First-principles data

According to r2SCAN meta-GGA, TiMoSi (titanium molybdenum silicide) [Fmmm, No. 69] (lattice parameters set to ZrMoSi values) (remark: doubtful) has a bulk resistivity at room temperature of 92 μΩ·cm.

At the r2SCAN meta-GGA level, intermetallic PdZnIn4 [P4/mmm, No. 123] shows a bulk resistivity at room temperature of 8 μΩ·cm.

According to DFT (PBEsol), TiTaAu [P4/nmm] has a bulk resistivity at room temperature of 27 μΩ·cm.

According to r2SCAN meta-GGA, Ca1 Cu2 P1 Si1 [I4mm, No. 107] has a bulk resistivity at room temperature of 11 μΩ·cm.

According to DFT (PBEsol), intermetallic SrIn5 [F-43m, No. 216] (remark: doubtful) has a bulk resistivity at room temperature of 51 μΩ·cm.

According to r2SCAN meta-GGA, In2AlP3 (indium aluminum phosphide) [P-3m1, No. 164] (-3% equibiaxial strain in (0001)) has a bulk resistivity at room temperature of 48 μΩ·cm.

According to DFT (PBEsol), C1 Mo3 N1 Ta1 [Cm, No. 8] has a bulk resistivity at room temperature of 27 μΩ·cm.

At the DFT (PBEsol) level, TiZn [P4/mmm] shows a bulk resistivity at room temperature of 19 μΩ·cm.